According to GGA-PBEsol, InPd4SbSn2 [I4/mmm] has a min. optical phonon freq. at Γ (imag. as negative) of -108.5 cm^-1.